Simulation summary

PBE0-D3(BJ)/SMD//B3LYP-D4 run on Si-Si bond-breaking attack of OH⁻(aq) on the SiH(SiH₃)₂-SiH₃ cluster model of silicon, with 3 extra explicit water molecules and 1 M etchant, via an associative route (remark: this method missed its lab check) finished: ΔG of the reactant complex vs. separated reactants (25 °C) = 34.2 kJ mol⁻¹, Gibbs energy of activation Δ‡G for TS1 measured from the isolated reactants (formation of the Si-O bond, 25 °C) = 57.3 kJ mol⁻¹, Gibbs free energy at 25 °C of adduct intermediate Int1 referenced to the infinitely separated reactants = 40.3 kJ mol⁻¹, free energy of the second transition state (Si–Si bond breaking) with respect to the isolated reactants at 25 °C = 69.3 kJ mol⁻¹, relative Gibbs energy ΔG of INT2 (bond cleaved, incoming group bound to the central atom, 25 °C, separated reactants as zero) = 53.9 kJ mol⁻¹, ΔG(TS3, H transfer) vs. separated reactants at 25 °C = 52.6 kJ mol⁻¹
PBE0-D3(BJ)/SMD//B3LYP-D4 run on Si-Si bond-breaking attack of OH⁻(aq) on the SiH₂(OH)-SiH₃ cluster model of silicon, with 3 extra explicit water molecules and 1 M etchant, via an associative route (remark: this method missed its lab check) finished: ΔG of the reactant complex vs. separated reactants (25 °C) = -10.8 kJ mol⁻¹, Gibbs energy of activation Δ‡G for TS1 measured from the isolated reactants (formation of the Si-O bond, 25 °C) = 42.2 kJ mol⁻¹, Gibbs free energy at 25 °C of adduct intermediate Int1 referenced to the infinitely separated reactants = 17.2 kJ mol⁻¹, free energy of the second transition state (Si–Si bond breaking) with respect to the isolated reactants at 25 °C = 25.0 kJ mol⁻¹, relative Gibbs energy ΔG of INT2 (bond cleaved, incoming group bound to the central atom, 25 °C, separated reactants as zero) = -7.9 kJ mol⁻¹, ΔG(TS3, H transfer) vs. separated reactants at 25 °C = -9.2 kJ mol⁻¹
ωB97M-V/SMD//B3LYP-D4 run on the aqueous cleavage of the Ge-Cl bond of Ge(OH)3-Cl by HF with H3O⁺, 3 further explicit waters, etchant at 1 mol/L, its parts already together, associative path (remark: this method missed its lab check) finished: ΔG of the reactant complex vs. separated reactants (25 °C) = 27.7 kJ mol⁻¹, Gibbs free energy difference ΔG at 25 °C of transition state 1 (Ge-F formation accompanied by H transfer) with respect to the sum of the isolated reactants = 28.7 kJ mol⁻¹, ΔGIM relative to the sum of the isolated reactants (adduct intermediate, T = 25 °C) = 18.6 kJ mol⁻¹, ΔG(isolated reactants → transition state 2) for cleavage of the Ge–Cl bond at 25 °C = 43.4 kJ mol⁻¹, Gibbs free energy of the product complex relative to the separated reactants at 25 °C = 39.8 kJ mol⁻¹
r2SCAN-D4/SMD//B3LYP-D4 run on aqueous cleavage of the Si-O bond of Si(CH3)3-OSi(OH)3 (a cluster model of a silylated oxide or low-k film) by NH2OH (by its O), microsolvated by 3 additional H2O, c(etchant) = 1 mol/L, direct path without an adduct (remark: this method missed its lab check) finished: ΔG of the reactant complex vs. separated reactants (25 °C) = 9.0 kJ mol⁻¹, Gibbs energy of the transition state relative to the separated reactants (Si-O forms and Si-O breaks, 25 °C) = 116.7 kJ/mol, Gibbs free energy of the product complex relative to the separated reactants at 25 °C = 30.9 kJ mol⁻¹
LC-ωPBE-D3(BJ)/SMD//B3LYP-D4 run on aqueous-phase scission of the silicon–oxygen bond in Si(OH)₂F-OSiH₃ (a molecular model for SiO₂) by the HF₂⁻ ion, with 3 extra explicit water molecules and 1 M etchant, via an associative route (remark: this method missed its lab check) finished: ΔG of the reactant complex vs. separated reactants (25 °C) = 10.2 kJ mol⁻¹, Gibbs energy of activation Δ‡G for TS1 measured from the isolated reactants (formation of the Si-F bond, 25 °C) = 34.8 kJ mol⁻¹, ΔGIM relative to the sum of the isolated reactants (adduct intermediate, T = 25 °C) = 10.2 kJ mol⁻¹, Gibbs free energy of TS2 (Si–O bond cleavage with H transfer) relative to the separated reactants at 25 °C = 46.3 kJ mol⁻¹, Gibbs free energy of the product complex relative to the separated reactants at 25 °C = 15.6 kJ mol⁻¹
r2SCAN-D4/SMD//B3LYP-D4 run on aqueous oxidation of the Si-Si bond of Si(OSiH3)2(SiH3)-SiH3 (a cluster model of silicon under its native oxide) by peracetic acid, 3 additional explicit water molecules, 1 M etchant, stepwise oxidation (remark: this method missed its lab check) finished: ΔG of the reactant complex vs. separated reactants (25 °C) = 28.8 kJ mol⁻¹, Gibbs activation energy ΔG‡ of TS1 measured from the separate reactants (3 H transfers with formation of the Si-O bond, 25 °C) = 59.6 kJ mol⁻¹, ΔGIM relative to the sum of the isolated reactants (adduct intermediate, T = 25 °C) = 64.2 kJ mol⁻¹, ΔG(TS2) vs. separated reactants (Si–O forming, Si–Si and O–O breaking, 25 °C) = 48.4 kJ mol⁻¹, Gibbs free energy of the product complex relative to the separated reactants at 25 °C = -510.1 kJ mol⁻¹
ωB97M-V/C-PCM//B3LYP-D4 run on aqueous-phase attack of the NH₂O⁻ ion that cleaves the Si–N bond of Si(NHSiH₃)₃-NH₂ (a cluster representing silicon nitride), with 3 extra explicit water molecules and 1 M etchant, via an associative route (remark: this method missed its lab check) finished: ΔG of the reactant complex vs. separated reactants (25 °C) = 17.3 kJ mol⁻¹, Gibbs energy of activation Δ‡G for TS1 measured from the isolated reactants (formation of the Si-O bond, 25 °C) = 49.7 kJ mol⁻¹, Gibbs free energy at 25 °C of adduct intermediate Int1 referenced to the infinitely separated reactants = 38.4 kJ mol⁻¹, ΔG(separated reactants → TS2) at 25 °C (H transfer) = 48.8 kJ mol⁻¹, relative Gibbs energy of the adduct INT2 (25 °C, separated reactants as zero) = 42.9 kJ mol⁻¹, Gibbs energy of the third activated complex (Si-O bond forming) minus the summed Gibbs energies of the individual reactants at 25 °C = 65.9 kJ mol⁻¹
ωB97M-V/SMD//B3LYP-D4 run on Si–C scission (cluster: SiF₃-CH₃, model for: low-k OSG, etchant: aq. HF₂⁻), no further explicit waters, etchant at 1 mol/L, associative path (remark: this method missed its lab check; with so few waters the separated reactants lie too high, so the etchant seems too reactive) finished: ΔG of the reactant complex vs. separated reactants (25 °C) = 27.2 kJ mol⁻¹, ΔGIM relative to the sum of the isolated reactants (adduct intermediate, T = 25 °C) = -10.0 kJ mol⁻¹, Gibbs energy of the second transition state relative to the separated reactants (Si-F forms, Si-C breaks and H transfer, 25 °C) = 104.1 kJ/mol, Gibbs free energy of the product complex relative to the separated reactants at 25 °C = -132.6 kJ mol⁻¹
r2SCAN-D4/SMD//B3LYP-D4 run on aqueous oxidation of the Si-H bond of Si-H on the dimer of a nine-atom cage cut from Si(100) and capped with H (a cluster model of silicon) by HO2⁻, 3 additional explicit water molecules, 1 M etchant, stepwise oxidation (remark: this method missed its lab check) finished: ΔG of the reactant complex vs. separated reactants (25 °C) = 16.9 kJ mol⁻¹, Gibbs energy of activation Δ‡G for TS1 measured from the isolated reactants (formation of the Si-O bond, 25 °C) = 29.7 kJ mol⁻¹, ΔGIM relative to the sum of the isolated reactants (adduct intermediate, T = 25 °C) = 13.4 kJ mol⁻¹, Gibbs energy at 25 °C of the second activated complex (formation of H–O, scission of Si–H and O–O, transfer of hydrogen) taking the separated reactants as zero = 36.2 kJ mol⁻¹, Gibbs free energy of the product complex relative to the separated reactants at 25 °C = -410.2 kJ mol⁻¹
ωB97M-V/C-PCM//B3LYP-D4 run on the aqueous cleavage of the Si-N bond of Si(NH2)2F-N(SiH3)2 (a cluster model of silicon nitride) by OH⁻, 3 further explicit waters, etchant at 1 mol/L, associative path (remark: this method missed its lab check) finished: ΔG of the reactant complex vs. separated reactants (25 °C) = 41.1 kJ mol⁻¹, Gibbs free energy difference ΔG at 25 °C of transition state 1 (Si-O formation accompanied by H transfer) with respect to the sum of the isolated reactants = 48.9 kJ mol⁻¹, ΔGIM relative to the sum of the isolated reactants (adduct intermediate, T = 25 °C) = -9.6 kJ mol⁻¹, ΔG(isolated reactants → transition state 2) for cleavage of the Si–N bond at 25 °C = 37.2 kJ mol⁻¹, Gibbs free energy of the product complex relative to the separated reactants at 25 °C = -28.4 kJ mol⁻¹
ωB97M-V/SMD//B3LYP-D4 run on H₂SO₄-mediated Si–N bond cleavage in the Si(NH₂)₃-N(SiH₃)₂ cluster model of SiN_x in water, associative route in 1 M pre-associated etchant with 3 extra explicit solvent waters (remark: this method missed its lab check) finished: ΔG of the reactant complex vs. separated reactants (25 °C) = -27.6 kJ mol⁻¹, Gibbs energy of activation Δ‡G for TS1 measured from the isolated reactants (formation of the Si-O bond, 25 °C) = -16.2 kJ mol⁻¹, Gibbs free energy at 25 °C of adduct intermediate Int1 referenced to the infinitely separated reactants = -40.5 kJ mol⁻¹, relative Gibbs energy of the adduct INT2 (25 °C, separated reactants as zero) = -91.6 kJ mol⁻¹, ΔG(TS3, H transfer) vs. separated reactants at 25 °C = -85.7 kJ mol⁻¹, ΔG(INT3, adduct) vs. separated reactants at 25 °C = -87.2 kJ mol⁻¹
ωB97M-V/SMD//B3LYP-D4 run on neutral hydrolysis of the Si-O bond in the silicon oxynitride cluster model Si(NH₂)₃-OSiH₃ in water, 3 additional explicit water molecules, pure water, associative mechanism (remark: this method missed its lab check) finished: ΔG of the reactant complex vs. separated reactants (25 °C) = 12.6 kJ mol⁻¹, Gibbs free energy difference ΔG at 25 °C of transition state 1 (Si-O formation accompanied by H transfer) with respect to the sum of the isolated reactants = 72.2 kJ mol⁻¹, Gibbs free energy at 25 °C of adduct intermediate Int1 referenced to the infinitely separated reactants = 71.4 kJ mol⁻¹, relative Gibbs energy of the adduct INT2 (25 °C, separated reactants as zero) = -9.3 kJ mol⁻¹, ΔG(TS3, H transfer) vs. separated reactants at 25 °C = 16.4 kJ mol⁻¹, ΔG(INT3, adduct) vs. separated reactants at 25 °C = -3.2 kJ mol⁻¹
ωB97M-V/C-PCM//B3LYP-D4 run on SiH(GeH₃)F–GeH₃ + H2O (aqueous Si–Ge cleavage, SiGe cluster model), 3 additional explicit water molecules, pure water, associative mechanism (remark: this method missed its lab check) finished: ΔG of the reactant complex vs. separated reactants (25 °C) = 24.6 kJ mol⁻¹, Gibbs free energy at 25 °C of adduct intermediate Int1 referenced to the infinitely separated reactants = 75.5 kJ mol⁻¹, ΔG(isolated reactants → transition state 2) for cleavage of the Si–Ge bond at 25 °C = 87.0 kJ mol⁻¹, relative Gibbs energy ΔG of INT2 (bond cleaved, incoming group bound to the central atom, 25 °C, separated reactants as zero) = 82.6 kJ mol⁻¹, Gibbs free energy of the product complex relative to the separated reactants at 25 °C = -69.1 kJ mol⁻¹
LC-ωPBE-D3(BJ)/SMD//B3LYP-D4 run on Ge(SiH₃)F₂–SiH₃ + H2O (aqueous Ge–Si cleavage, SiGe cluster model), model with 3 extra explicit waters, reacting directly in pure water without forming an adduct (remark: this method missed its lab check) finished: ΔG of the reactant complex vs. separated reactants (25 °C) = 13.3 kJ mol⁻¹, G(TS1) − G(separated reactants) at 25 °C (forming Ge–O and breaking Ge–Si with H transfer) = 170.6 kJ mol⁻¹, ΔG of the intermediate vs. separated reactants (bond broken, new group bound to the center, 25 °C) = 165.5 kJ mol⁻¹, ΔG(TS2, 2 H transfers) vs. separated reactants at 25 °C = 167.0 kJ mol⁻¹, Gibbs free energy of the product complex relative to the separated reactants at 25 °C = -6.8 kJ mol⁻¹
LC-ωPBE-D3(BJ)/SMD//B3LYP-D4 run on aqueous cleavage of the Si-O bond of Si(OH)2(O⁻)-OSiH3 (a cluster model of SiO2 in an alkali) by HF, with 3 extra explicit water molecules and 1 M etchant, via an associative route (remark: this method missed its lab check) finished: ΔG of the reactant complex vs. separated reactants (25 °C) = -45.4 kJ mol⁻¹, Gibbs energy of activation Δ‡G for TS1 measured from the isolated reactants (formation of the Si-F bond, 25 °C) = -22.0 kJ mol⁻¹, ΔGIM relative to the sum of the isolated reactants (adduct intermediate, T = 25 °C) = -33.5 kJ mol⁻¹, ΔG(isolated reactants → transition state 2) for cleavage of the Si–O bond at 25 °C = 3.0 kJ mol⁻¹, Gibbs free energy of the product complex relative to the separated reactants at 25 °C = -33.0 kJ mol⁻¹
PBE0-D3(BJ)/SMD//B3LYP-D4 run on oxidation of the Ga–P bond in the GaP cluster model Ga(OH)₂(H₂O)-PH₂ by HO₂⁻ in water, 3 additional explicit water molecules, 1 M etchant, stepwise oxidation (remark: this method missed its lab check; includes the metal's uptake of water; the metal may hold too few waters) finished: ΔG of the reactant complex vs. separated reactants (25 °C) = -50.4 kJ mol⁻¹, Gibbs energy of the first transition state relative to the separated reactants (P-O forms and O-O breaks, 25 °C) = 38.3 kJ/mol, Gibbs energy of the first intermediate relative to the separated reactants (with the bond whole and no new group other than water on the metal after the oxidant has split, 25 °C) = -308.2 kJ/mol, ΔG(TS2, 2 H transfers) vs. separated reactants at 25 °C = -311.3 kJ mol⁻¹, Gibbs energy of the second intermediate relative to the separated reactants (with the bond whole and no new group other than water on the metal after the oxidant has split, 25 °C) = -376.4 kJ/mol, Gibbs energy of the third transition state relative to the separated reactants (Ga-O forms, Ga-P breaks and 2 H transfers, 25 °C) = -315.1 kJ/mol
LC-ωPBE-D3(BJ)/SMD//B3LYP-D4 run on oxidation of the Si–Ge bond in Si(OSiH₃)₃-GeH₃ (a cluster model of SiGe beneath its native oxide) by HO₂⁻ in aqueous solution, 3 additional explicit water molecules, 1 M etchant, stepwise oxidation (remark: this method missed its lab check) finished: ΔG of the reactant complex vs. separated reactants (25 °C) = 23.0 kJ mol⁻¹, ΔGIM relative to the sum of the isolated reactants (adduct intermediate, T = 25 °C) = -0.8 kJ mol⁻¹, G_rel of TS2 (Ge–O formation, Si–Ge and O–O scission, H-transfer, 25 °C, zero at isolated reactants) = 60.5 kJ mol⁻¹, Gibbs free energy of the product complex relative to the separated reactants at 25 °C = -468.5 kJ mol⁻¹
r2SCAN-D4/SMD//B3LYP-D4 run on Si–C bond-breaking reaction of SiF₃-CH₂SiH₃ (a cluster modeling SiC or SiCO) with HF₂⁻ in water, with 3 extra explicit water molecules and 1 M etchant, via an associative route (remark: this method missed its lab check) finished: ΔG of the reactant complex vs. separated reactants (25 °C) = 23.1 kJ mol⁻¹, Gibbs energy of activation Δ‡G for TS1 measured from the isolated reactants (formation of the Si-F bond, 25 °C) = 28.5 kJ mol⁻¹, Gibbs free energy at 25 °C of adduct intermediate Int1 referenced to the infinitely separated reactants = -3.0 kJ mol⁻¹, ΔG_TS2 (Si-F bond forming + H transfer, T = 25 °C, relative to the free reactants) = 20.2 kJ mol⁻¹, relative Gibbs energy of the adduct INT2 (25 °C, separated reactants as zero) = 13.1 kJ mol⁻¹, Gibbs energy of the third transition state relative to the separated reactants (Si-C breaks and 3 H transfers, 25 °C) = 88.6 kJ/mol
LC-ωPBE-D3(BJ)/SMD//B3LYP-D4 run on aqueous oxidation of the Si-Sb bond of SiH2(OH)-SbH2 (a cluster model of antimony-doped silicon) by HO2⁻, 3 additional explicit water molecules, 1 M etchant, stepwise oxidation (remark: this method missed its lab check) finished: ΔG of the reactant complex vs. separated reactants (25 °C) = -12.1 kJ mol⁻¹, Gibbs energy of activation Δ‡G for TS1 measured from the isolated reactants (formation of the Si-O bond, 25 °C) = 25.5 kJ mol⁻¹, ΔGIM relative to the sum of the isolated reactants (adduct intermediate, T = 25 °C) = -0.3 kJ mol⁻¹, free energy of the second transition state (formation of the Sb-O bond with cleavage of the Si-Sb and O-O bonds) with respect to the isolated reactants at 25 °C = 37.0 kJ mol⁻¹, Gibbs free energy of the product complex relative to the separated reactants at 25 °C = -413.5 kJ mol⁻¹
PBE0-D3(BJ)/SMD//B3LYP-D4 run on Si-O bond breaking by HF(aq) in SiO₂ modeled as a SiF₃-OSi(OSiH₃)₃ cluster, with 3 extra explicit water molecules and 1 M etchant, via an associative route (remark: this method missed its lab check) finished: ΔG of the reactant complex vs. separated reactants (25 °C) = 31.9 kJ mol⁻¹, Gibbs free energy difference ΔG at 25 °C of transition state 1 (Si-F formation accompanied by H transfer) with respect to the sum of the isolated reactants = 34.0 kJ mol⁻¹, Gibbs free energy at 25 °C of adduct intermediate Int1 referenced to the infinitely separated reactants = -5.6 kJ mol⁻¹, relative free energy of TS2 at 25 °C (Si-O bond formation, separated reactants taken as zero) = 19.7 kJ mol⁻¹, relative Gibbs energy of the adduct INT2 (25 °C, separated reactants as zero) = 15.2 kJ mol⁻¹, ΔG(INT3, adduct) vs. separated reactants at 25 °C = 8.1 kJ mol⁻¹
r2SCAN-D4/SMD//B3LYP-D4 run on the aqueous cleavage of the Hf-O bond of Hf(OH)3-OTi(OH)3 (a cluster model of doped or mixed HfO2) by HF2⁻, 3 further explicit waters, etchant at 1 mol/L, a path on which the metal first binds the new group (remark: this method missed its lab check; includes the metal's uptake of water; the metal may hold too few waters; forms with a further bridge, which can be much lower, were left out) finished: ΔG of the reactant complex vs. separated reactants (25 °C) = -33.2 kJ mol⁻¹, ΔG for forming the first intermediate, with the bond unbroken and a new non-water ligand on the metal, from the separate reactants at 25 °C = -92.8 kJ mol⁻¹, relative free energy of TS2 at 25 °C (Hf-F bond formation, separated reactants taken as zero) = -58.5 kJ mol⁻¹, ΔG(IM2) relative to isolated reactants (bond unbroken, new metal-bound group other than H₂O, T = 25 °C) = -124.5 kJ mol⁻¹, ΔG(TS3, 3 H transfers) vs. separated reactants at 25 °C = -71.8 kJ mol⁻¹, free energy of intermediate 3 with respect to the isolated reactants at 25 °C (bond not yet cleaved, metal bearing a new group other than water) = -99.8 kJ mol⁻¹
LC-ωPBE-D3(BJ)/SMD//B3LYP-D4 run on In-O bond breaking by HCl(aq) in In₂O₃ modeled as an In(OH)₂(H₂O)-OIn(OH)₂(H₂O) cluster, pathway with the new ligand coordinating to the metal first, 3 additional explicit waters, preformed etchant complex at 1 mol/L (remark: this method missed its lab check; includes the metal's uptake of water; the metal may hold too few waters; forms with a further bridge, which can be much lower, were left out) finished: ΔG of the reactant complex vs. separated reactants (25 °C) = -75.2 kJ mol⁻¹, Gibbs energy of activation Δ‡G for TS1 measured from the isolated reactants (formation of the In-Cl bond, 25 °C) = -61.4 kJ mol⁻¹, Gibbs energy with respect to the infinitely separated reactants of the intermediate with the bond intact and a new group other than water coordinated to the metal at 25 °C = -100.9 kJ mol⁻¹, Gibbs free energy of TS2 (In–O bond cleavage with H transfer) relative to the separated reactants at 25 °C = -69.7 kJ mol⁻¹, Gibbs free energy of the product complex relative to the separated reactants at 25 °C = -80.4 kJ mol⁻¹
PBE0-D3(BJ)/SMD//B3LYP-D4 run on H₃O⁺-assisted hydrolysis of Si(OH)₃–NHSi(CH₃)₃ (a cluster mimicking SiCN) at the Si–N bond in water, with 3 extra explicit water molecules and 1 M etchant, via an associative route (remark: this method missed its lab check) finished: ΔG of the reactant complex vs. separated reactants (25 °C) = -4.5 kJ mol⁻¹, ΔGIM relative to the sum of the isolated reactants (adduct intermediate, T = 25 °C) = 16.2 kJ mol⁻¹, Gibbs free energy of TS2 (Si–N bond cleavage with 2 H transfers) relative to the separated reactants at 25 °C = 36.9 kJ mol⁻¹, Gibbs free energy of the product complex relative to the separated reactants at 25 °C = -60.2 kJ mol⁻¹
ωB97M-V/SMD//B3LYP-D4 run on oxidation of the Si–H bond in the SiGe cluster model SiH(GeH₃)₂–H by HO₂⁻ in water, 3 additional explicit water molecules, 1 M etchant, stepwise oxidation (remark: this method missed its lab check) finished: ΔG of the reactant complex vs. separated reactants (25 °C) = 20.5 kJ mol⁻¹, Gibbs energy of activation Δ‡G for TS1 measured from the isolated reactants (formation of the Si-O bond, 25 °C) = 29.9 kJ mol⁻¹, ΔGIM relative to the sum of the isolated reactants (adduct intermediate, T = 25 °C) = 15.2 kJ mol⁻¹, Gibbs energy at 25 °C of the second activated complex (formation of H–O, scission of Si–H and O–O, transfer of hydrogen) taking the separated reactants as zero = 88.2 kJ mol⁻¹, Gibbs free energy of the product complex relative to the separated reactants at 25 °C = -412.6 kJ mol⁻¹